DFT results

formula; space group; case; method; remark; result; measured
Nb4W2Ta3; #164; -; BEEF-vdW; doubtful; density of states within about 0.2 eV of the Fermi level 1.078 states/eV per atom; -
Ru4IrNi; P3m1; -; DFT-PBEsol; -; volume 13.1 Å³/atom; -
UPdSb2; #129; -; PET-OMat-S (machine-learned potential); -; energy of formation -0.44 eV/atom; -
C16H28AgN2O2; #15; -; rVV10; -; energy of formation -0.20 eV/atom; -
KCdCrBr6; #149; -0.5% biaxial strain in the (0001) plane; DD-PBE0; -; largest spin moment on one atom 3.049 μB; -
PbSi6CGe6; #8; -; DFT-PBEsol; -; volume 20.3 Å³/atom; -
In2Ga5P7; #160; -; DFT-HSE06; -; theoretical band gap 1.77 eV; -
CrTa4ZrB6; #10; -; OFR2; -; energy of formation -0.49 eV/atom; -
CrHfF6; #139; spins ferromagnetic; DFT-r2SCAN; -; energy of formation -3.58 eV/atom; -
Ag8In2SnPbSb4; Cmmm; -; AM05; doubtful: it includes the strain energy of another functional's geometry; energy of formation 0.15 eV/atom; -
FeNi5As; #123; -; DFT (LDA); -; net moment 0.66 μB/atom; -
LuScMn4C4; #22; +2.4% biaxial strain in the (001) plane; DFT-PBEsol; -; "density of states within about 0.2 eV of the Fermi level 0.788 states/eV per atom; energy relative to the unstrained cell 14.90 meV/atom; mean in-plane stress, positive in tension 9.141 GPa"; -
Zr2VSb; P4/mmm; -; DFT-PBEsol; -; volume 19.4 Å³/atom; -
Cu3AsSe4; #215; -; DFT-HSE06; -; volume 21.5 Å³/atom; -
MnNi5Al4; P4/mmm; -; DFT-r2SCAN; -; net moment 0.45 μB/atom; -
TaW3Se5Te3; #156; -; rVV10; -; "elastic constant C33 46.94 GPa; elastic constant C44 8.14 GPa; Poisson's ratio (Hill average) 0.284"; -
Mo5Ni4; #139; -1% uniaxial strain along [110]; DFT-r2SCAN; -; "density of states within about 0.2 eV of the Fermi level 0.850 states/eV per atom; energy relative to the unstrained cell 0.576 meV/atom; uniaxial stress, positive in tension -1.469 GPa"; -
In3GaP2Sb2; Pm; -; DFT-PBEsol; -; volume 28.4 Å³/atom; -
hafnon (hafnium(IV) silicate); -; +1.5% uniaxial strain along [110]; DFT-r2SCAN; -; "lattice constant a 6.577 Å; lattice constant c 5.954 Å; density 6.981 g/cm³; mean distance to the nearest neighbour 1.706 Å; shortest distance from Hf to its first shell of neighbours 2.113 Å; longest distance from Hf to its first shell of neighbours 2.256 Å"; "unstrained HfSiO4 (hafnon, zircon type, I41/amd): density 7 g/cm³; unstrained HfSiO4 (zircon, I41/amd): a = 6.572, c = 5.963 Å"
RuPtCoAl3; #99; +1.5% biaxial strain in the (001) plane; DFT-r2SCAN; -; "density of states within about 0.2 eV of the Fermi level 0.285 states/eV per atom; spin polarisation near the Fermi level 1.46 %; largest spin moment on one atom 0.703 μB"; -
TiMnCoGa; #216; -; mTASK; -; "density of states within about 0.2 eV of the Fermi level 0.397 states/eV per atom; mean Fermi velocity 3.449 10⁵ m/s; spin polarisation near the Fermi level -3.64 %; largest spin moment on one atom 3.907 μB"; -
Pd2AgCu2In; #187; at 4 GPa; DFT-r2SCAN; -; density of states within about 0.2 eV of the Fermi level 0.337 states/eV per atom; -
Cd5HgSSe5; P3m1; -; DFT-PBEsol; -; "elastic constant C33 84.58 GPa; elastic constant C44 12.65 GPa; median energy of the optical transitions 3.978 eV; Poisson's ratio (Hill average) 0.372; longitudinal speed of sound in a polycrystal 3.509 km/s; transverse speed of sound in a polycrystal 1.586 km/s"; -
AgCu2MnSe4; Fmm2; -; DFT-r2SCAN; -; theoretical band gap 0.00 eV; -
half-Heusler ZrNiSn; F-43m; -; SevenNet-0 (machine-learned potential); -; "shear modulus (Hill average) 30.05 GPa; Young's modulus (Hill average) 83.01 GPa; elastic constant C11 169.8 GPa; elastic constant C12 89.70 GPa; elastic constant C44 24.77 GPa; Poisson's ratio (Hill average) 0.381"; shear modulus 75.1 GPa (half-Heusler, isotropic polycrystal, printed as c44, RUS), Young's modulus 241.1 GPa (half-Heusler, polycrystal, nanoindentation), Poisson's ratio 0.262 (half-Heusler, polycrystal, PECS sintered)
MnFe3Co; #107; -; DFT-PBEsol; doubtful: the cells may be in different spin or electronic states, so their differences needn't come from the stated change; net moment 1.94 μB/atom; -
ordered Ba0.5Ca0.5AgTeF; #99; -; DFT-HSE06; -; theoretical band gap 2.18 eV; -
LaPt2Si2; #139; -; DFT-PBEsol; -; density of states within about 0.2 eV of the Fermi level 0.620 states/eV per atom; -
chalcopyrite CdSnAs2; I-42d; -; mBEEF; -; energy of formation -0.19 eV/atom; formation enthalpy -60.7 kJ/mol
ordered In0.8Al0.2Sb0.4As0.6; #160; -; MACE-MPA-0 (machine-learned potential); -; "elastic constant C44 17.27 GPa; Poisson's ratio (Hill average) 0.317; Vickers hardness (empirical estimate) 3.037 GPa; longitudinal speed of sound in a polycrystal 3.834 km/s; transverse speed of sound in a polycrystal 1.984 km/s; elastic Debye temperature 210.4 K"; -
Cd5MgS3Se3; #156; -; PBEsol+D3(BJ); -; mean electron mass 0.10 m_e; -
Ta3WAs4; #2; -; TM; doubtful: it includes the strain energy of another functional's geometry; energy of formation -0.44 eV/atom; -